Computed values

| Formula | Space group | System | Method | Volume [Å³ per atom] |
|---|---|---|---|---|
| Sr2PbSnO6 | C2/m, monoclinic | under biaxial strain of +3% in the (001) plane | CHGNet 0.3.0+D3(BJ) (machine-learned potential) | 14.8 |
| CsAgF2 | R-3m, rhombohedral | - | SevenNet-0 (machine-learned potential) | 21.1 |